TlF (space group P4/nmm); r2SCAN+rVV10; lowest optical phonon at the zone centre (negative if imaginary): 38.32 cm⁻¹
Zr3In2Ga (space group P4/mmm); PBEsol; lowest optical phonon at the zone centre (negative if imaginary): 77.38 cm⁻¹; resistivity from phonons at 300 K (in the basal plane): 14.81 μΩ cm; resistivity from phonons at 300 K (along c): 57.60 μΩ cm; electron-phonon coupling constant λ: 0.371; electrons' mean free path at 300 K: 6.754 nm
Ga$_{4}$InP$_{5}$ (space group #160), uniaxially strained by +2% along [0001]; r²SCAN; lowest optical phonon at the zone centre (negative if imaginary): 50.58 cm⁻¹; mean electronic relative permittivity: 9.634; long-wavelength refractive index (mean over directions): 3.104
Ir$_{2}$CaSiGe (space group #107), +2% (100) biaxial strain; PBEsol; lowest optical phonon at the zone centre (negative if imaginary): 118.0 cm⁻¹
SnZr$_{2}$Se$_{3}$Te$_{3}$ (space group #156), using the Zr$_{2}$TiSe$_{3}$Te$_{3}$ cell parameters; r2SCAN+rVV10; lowest optical phonon at the zone centre (negative if imaginary): 17.37 cm⁻¹
SrSi2-type barium disilicide, +2% (111) biaxial strain; r²SCAN; lowest optical phonon at the zone centre (negative if imaginary): 53.94 cm⁻¹
Al$_{2}$MgSe$_{4}$ (space group #66); HSE06; lowest optical phonon at the zone centre (negative if imaginary): -96.46 cm⁻¹
Sc3ZnO (space group P63/m); MACE-MPA-0 (machine-learned potential); lowest optical phonon at the zone centre (negative if imaginary): 104.7 cm⁻¹